Calculated properties

r2SCAN+rVV10 on rescaled r2SCAN geometries predicts that oxygen trapped by the carbon vacancy in tungsten carbide (WC) [P-6m2] (O next to 6 W and 8 C, including the vacancy's formation, O taken from O2 gas, removed C referred to the pure element) (remark: not checked against measurements) has a solution energy E_sol excluding zero-point energy of -2.23 eV and a ΔE_sol (with r2SCAN ZPE correction) of -2.20 eV.

r2SCAN ΔSCF on r2SCAN+rVV10 geometries gives a Ru atom (bonded to 7 C, and to 3 W of the surface) of intact adsorbed (2,4-dimethylpentadienyl)(ethylcyclopentadienyl)ruthenium on clean W(110) surface (coverage 0.88 per nm²) (remark: its lab check passed, but had no case like this; partly dissociated, with a bond stretched by over 18%; its calibration, in a metal, may not carry over; less sure for a transition metal in a compound) a Ru 3d5/2 binding energy (referenced to the Fermi level, calibrated to one measured line) of 280.07 eV.

r2SCAN meta-GGA gives A15 Mo3Si [Pm-3n] (remark: not checked against measurements) a PDOS_Si-p(EF)/ΣPDOS(EF) of 6 %, a percentage Si d character of the projected density of states at the Fermi level of 1 %, a Mo-s fraction of the projected DOS at the Fermi energy of 2 %, a PDOS_Mo-p(EF)/ΣPDOS(EF) of 3 % and a percentage Mo d character of the projected density of states at the Fermi level of 88 %.

r2SCAN meta-GGA predicts that a freestanding 0.41 nm (11-20) film of ruthenium (Ru) [P6_3/mmc] (3 atomic layers) (remark: magnetic here, unlike the bulk, perhaps spuriously; functionals differ widely on its moments) has a Fermi-level DOS per atom of 0.711 states/(eV atom).

r2SCAN meta-GGA predicts that interstitial H in amorphous In-Ga-Zn oxide (In:Ga:Zn = 2:3:1) (174-atom sample no. 8, Fermi level at the conduction band minimum, against ½H2) (remark: a learned potential made the glass; the activation energy is too high, to judge by measurements) has a ΔEf(min) + ΔEm(long-range) for charge state +1 of 0.20 eV.

HSE06 on r2SCAN geometries gives an O atom (bonded to 3 In; 3.79 Å from the defect) at interstitial H (charge -1; as a hydroxyl; nearest metals Zn at 2.5 Å, Zn at 2.6 Å, Zn at 2.6 Å, In at 2.9 Å and In at 2.9 Å) in amorphous indium gallium zinc oxide with an atomic ratio of In:Ga:Zn = 5:1:3 (remark: such values missed their lab check; a learned potential made the glass; metals trap two of the electrons, and in HSE06 such forms are almost never as stable as charge +1; includes a lasting rearrangement of the glass) a NQCC C_Q for ¹⁷O of 6.36 MHz.

r2SCAN+rVV10//PBE0-D3(BJ) gives the gas-phase reaction Al(dmap)(CH3)2 → Al(CH3)2 + dmap (dmap: 1-dimethylamino-2-propoxide) (remark: not checked against measurements) an enthalpy of reaction at 298 K of 532.3 kJ mol⁻¹.

PBEsol on HSE06 geometries gives an N dangling bond (backed by two Si) (charge +1; 1.1 Å into the amorphous Si3N4 from the interface; nearest its centre are N at 0.0 Å, N at 1.7 Å and Si at 1.7 Å) in a stack of SiO2 on Si3N4 (model 2) (remark: atoms' shifts narrowly missed their lab check; one small model of the interface) a Si 2p ΔBE due to the defect (initial state, single atom, r = 4.2 Å from the defect centre) of 0.26 eV.

HSE06 hybrid DFT gives a Hg-on-Si substitution in zinc-blende Si0.5Ge0.5 (an ordered alloy, in its lowest form at each charge) (remark: not checked against measurements) a charge-state transition level (-/2-) referenced to the VBM of 0.63 eV, a pressure coefficient of the energy separation from the VBM up to the (-1/-2) level of 3 meV/GPa and a pressure coefficient of the (-1/-2) transition level relative to the conduction band, as depth below the CBM of -20 meV/GPa.

LC-ωPBE-D3(BJ)/SMD//B3LYP-D4 gives the Ti–O scission reaction between H3PO4 and a water-solvated titanium silicate cluster (Ti(OH)3-OSi(OH)3) (3 further explicit waters, etchant at 1 mol/L, a path on which the metal first binds the new group) (remark: this method missed its lab check; includes the metal's uptake of water; the metal may hold too few waters; forms with a further bridge, which can be much lower, were left out) a Gibbs free energy of the product complex relative to the separated reactants at 25 °C of -0.2 kJ mol⁻¹.

PBE0-D3(BJ) gives gaseous B(NMe2)2(OiPr) a min. d(B-N) (central atom–ligand) of 1.422 Å, a r_max(B–N), central atom to ligand of 1.433 Å, a d_B-O (central atom-ligand bond) of 1.386 Å, an IAO charge on the central B of 0.47 e and a q(B) of the central atom from Bader analysis of 2.29 e.

r2SCAN meta-GGA gives an O atom (bonded to 1 In, 1 Ga and 1 Zn; to 1 In, 2 Ga and 1 Zn without the defect; 3.12 Å from the defect) at an O vacancy (charge 0; the missing O was bonded to 3 In and 1 Ga; nearest metals Ga at 1.7 Å, In at 2.2 Å, In at 2.5 Å, In at 2.6 Å and Zn at 3.1 Å) in amorphous In-Ga-Zn oxide (In:Ga:Zn = 1:3:2) (remark: such values missed their lab check; a learned potential made the glass) a NQCC C_Q for ¹⁷O of 5.62 MHz and a ηQ of 0.40.

HSE06 (partly with r2SCAN force constants) + T-matrix and Boltzmann transport gives Y on Si's site in beta-Si3N4 [P63/m] (charge -1, no free-carrier scattering, 1e20 defects/cm³, averaged over directions) (remark: the same calculation in r2SCAN missed its lab check on dopants that give free carriers; the defect's scattering is probably a little low; this method makes the pure crystal's conductivity far too high) a lattice thermal conductivity at 300 K with defect scattering from force-constant changes only of 68.9 W/m·K.

r2SCAN ΔSCF on r2SCAN+rVV10 geometries predicts that a Zn atom (bonded to 2 C, and to 2 Al and 2 Ru of the surface) of intact adsorbed ZnEt2 on bare (110) face of RuAl (coverage 1.00 per nm²) (remark: not checked against measurements; at best metastable, as a reacted form is lower) has a core-level Zn 2p3/2 binding-energy shift (relative to Zn bonded to 2 C in gaseous ZnEt2, after adding the adsorbate-free surface's work function) of -2.26 eV, an initial-state part of the Zn 2p3/2 shift (relative to Zn bonded to 2 C in gaseous ZnEt2, after adding the adsorbate-free surface's work function) of 1.18 eV and a final-state (screening) part of the Zn 2p3/2 shift (relative to Zn bonded to 2 C in gaseous ZnEt2, after adding the adsorbate-free surface's work function) of -3.44 eV.

transition-state theory on r2SCAN+rVV10 gives the reaction O-H* + HfCl4 → O-HfCl3* + HCl at a full inhibitor layer of butylphosphonic acid (bound by BuPO3H2 + OH* → PC4H10O3* + H2O; 3.4 per nm²), less one molecule per cell, on amorphous TiO2 with 4.1 OH per 100 Å² of surface (1.46 nm² cell, gas at 10 Pa) (remark: not checked against measurements; from a constrained structure, not a true saddle; one patch of a glass that a learned potential made; the products lie above the transition state; the reference layer relaxed to a lower form; with estimated vibrations) a log10(r_net / s⁻¹) per site at 150 °C, competing reactions neglected of -14.8, a log10(r_net / s⁻¹) per site at 250 °C, competing reactions neglected of -9.4 and a log10(r_net / s⁻¹) per site at 350 °C, competing reactions neglected of -7.3.

r2SCAN + T-matrix and Boltzmann transport predicts that a vanadium-on-Al substitution in wurtzite aluminum nitride (charge +2, no free-carrier scattering, 1e20 defects/cm³, averaged over directions) (remark: this method missed its lab check on dopants that give free carriers; the defect's scattering is probably a little low) has a phonon thermal conductivity at 200 K of 355 W/m·K, a phonon thermal conductivity at 400 K of 155 W/m·K and a phonon thermal conductivity at 600 K of 102 W/m·K.

HSE06-D3(BJ)//r2SCAN+rVV10 gives the etch reaction SrF2(s) + Hacnac(g) → SrF(acnac)(g) + HF(g) (acnac = 4-iminopent-2-en-2-olate) of bulk SrF2 [Fm-3m] (remark: only r2SCAN+rVV10 has a lab check's verdict) a ΔE_overall per atom removed of 4.48 eV.

r2SCAN meta-GGA gives the P63mc phase of GaN incorporating 1.2×10²¹ Ge atoms per cm³ in place of 2.78% of its N atoms (periodic array of neutral dopants, at the undoped r2SCAN lattice, no spin-orbit coupling) (remark: not checked against measurements) a calculated undoped host band gap of 2.327 eV.

r2SCAN meta-GGA predicts that the coincidence interface of B20 CoSi(001) with two sheets of graphene (matched at 4:15 surface cells, rotated by 15°, graphene strained by 0.8% and -3%) (remark: this method missed its lab check; an idealized interface; the interface was relaxed in a higher electronic state; its electronic or magnetic state is unsure) has an interfacial adhesion energy of 0.05 J/m².

TASK on r2SCAN geometries predicts that the (111) coherent twin boundary in gallium phosphide (GaP) [F-43m] (a rotation twin, under 3% tensile strain along the plane's normal, counting the work against that constant stress, repeated every 36 Å) (remark: not checked against measurements; a shift away from the gap comes only from the repetition) has a calculated band gap reduction of -0.002 eV, a valence band edge shift with respect to the perfect crystal of 0.009 eV and a conduction band minimum relative to that of the pristine bulk of 0.011 eV.

ωB97M-V//ωB97X-D3(BJ) gives electron ionization of gaseous InCl(NH2)2 with neutral loss of InCl(NH2) to leave NH2⁺ and 2 free electrons (remark: not checked against measurements) a thermodynamic threshold energy at 0 K of 14.13 eV.

RPBE//rev-vdW-DF2 predicts that the conversion of ScBr3* + Al* to ScBr2* + AlBr* over Al3Sc(111) with a mixed Al–Sc termination (remark: this method puts whole depositions too far uphill) has an energy of reaction with all species adsorbed separately of 0.48 eV.

RPBE//rev-vdW-DF2 gives MoCl4 adsorbed on the Mo(110) surface precovered with 5.3 × 10^14 Cl atoms/cm² (1.12 nm² cell) (remark: the same calculation in rev-vdW-DF2 missed its lab check on clean surfaces; the layer rearranges into a higher form than its reference, and a lower one may exist; it may split as it lands) a surface binding energy of the adsorbate, Eb (negative if bound) of -1.64 eV.

PBE0-D3(BJ) on r2SCAN+rVV10 geometries predicts that the reaction Si-O + CH3OH → Si-OCH3 + H-O of one molecule with one Si-O bond in amorphous SiO2 (at the bond with the lowest transition state found) (remark: barely checked against measurements; a learned potential made the glass; probably about 0.2 eV too low, to judge by coupled cluster on molecules) has an activation barrier ΔE‡ referenced to the molecule's most stable precursor state at the bond of 0.50 eV.

DFT-LDA predicts that wurtzite Al0.67Sc0.33N with La on 4.17% of the cation sites (stress-free, one quasi-random Al30Sc16La2N48 cell, single domain) (remark: the same calculation in r2SCAN+rVV10 missed its lab check) has a piezoelectric charge constant d33 of 30.2 pm/V, a piezoelectric charge constant d31 of -11.0 pm/V, a piezoelectric charge constant d15 of -4.0 pm/V and a substrate-clamped piezoelectric response d33,f along c of 14.61 pm/V.

r2SCAN+rVV10 predicts that the reaction Cr(acac)2* + Hacac(g) → Cr(acac)3* + H* (on O) at a top Cr atom (originally bonded to 5 O) on bare Cr2O3(01-12) (1.32 nm² cell) (remark: not checked against measurements; a state may be metastable; crowded by its periodic images) has a ΔE_uptake of the ligand of -1.40 eV.

LAK on r2SCAN geometries gives an In atom (neighbours O at 2.11, 2.15, 2.26, 2.31 and 2.38 Å; nearest metal Zn at 2.92 Å; 5.19 Å from the defect) with the most spin in its sphere at an O vacancy holding one H (charge 0; as H on metal; the missing O was bonded to 2 In and 2 Zn; nearest metals In at 2.0 Å, Zn at 2.1 Å, In at 2.2 Å, Zn at 2.3 Å and Zn at 3.0 Å) in a-In-Zn-O (cation ratio In:Zn = 1:1) (remark: not checked against measurements; a learned potential made the glass; it may ionize in a larger cell; the isotropic part lacks core polarization; this form is never the stable one in HSE06) an a_iso(¹¹⁵In) of 1907 MHz, a ¹¹⁵In hyperfine interaction along the principal axis of weakest coupling of 1830 MHz, an intermediate-magnitude principal value of the ¹¹⁵In hyperfine tensor of 1835 MHz and a principal value of A(¹¹⁵In) with the largest magnitude of 2056 MHz.

r2SCAN meta-GGA gives an In atom (bonded to 6 O; 3.93 Å from the defect) at an O vacancy holding two H (charge 0; as two H on metals; the missing O was bonded to 4 In; nearest metals In at 2.0 Å, In at 2.1 Å, In at 2.9 Å, In at 3.2 Å and In at 3.6 Å) in In2O3 in the amorphous phase (remark: not checked against measurements; a learned potential made the glass; the structure isn't a minimum in HSE06; with the core hole its sign may differ) an initial-state In 1s binding energy relative to the average for indium in the defect-free film of -0.01 eV and an initial-state In 1s core-level binding energy shift relative to the same atom in the defect-free structure of -0.04 eV.

r2SCAN meta-GGA predicts that an O atom (bonded to 2 In and 2 Zn; 2.80 Å from the defect) at an O vacancy (charge +2; the missing O was bonded to 4 Zn; nearest metals Zn at 2.4 Å, Zn at 2.5 Å, Zn at 2.6 Å, Zn at 2.6 Å and Zn at 3.3 Å) in a-In-Zn-O (cation ratio In:Zn = 1:3) (remark: not checked against measurements; a learned potential made the glass; includes a lasting rearrangement of the glass; without the cell's charged background, about 0.2 eV higher per unit of positive charge; with the core hole its sign may differ) has an initial-state O 1s binding energy relative to the average for oxygen in the defect-free film of 0.01 eV and an initial-state O 1s core-level binding energy shift relative to the same atom in the defect-free structure of 0.22 eV.

DFT (PBEsol) gives a Ta-on-Co substitution in cobalt monosilicide (CoSi) [P2_13] (remark: not checked against measurements; it's magnetic in only some functionals) a formation energy above that of the most favorable Ta site, at the Co-rich extreme where the formation energy of a native defect falls to zero of 3.69 eV, a formation energy above that of the most favorable Ta site, at the Si-rich extreme where the formation energy of a native defect falls to zero of 0.00 eV and a formation energy above that of the most favorable Ta site, for chemical potentials at the middle of their allowed range of 1.65 eV.

scalar-relativistic MP2 gives a free pair of neutral hydrogen and titanium atoms (lowest electronic state found, spin-unrestricted) (remark: unlike r2SCAN's) a net number of unpaired spins at a separation of 0.5 Å of 1, a net number of unpaired spins at a separation of 0.6 Å of 1, a net number of unpaired spins at a separation of 0.9 Å of 1, a net number of unpaired spins at a separation of 1 Å of 1, a net number of unpaired spins at a separation of 1.1 Å of 1 and a net number of unpaired spins at a separation of 1.2 Å of 1.

ωB97X-D3(BJ) predicts that gaseous SnMe3(CH2Ph)⁻ (doublet, anion of: (benzyl)trimethyltin) (remark: the ion is at best metastable) has a max. Hirshfeld spin population per Me ligand of 0.21 and a Hirshfeld spin population on the benzyl ligand of 0.32.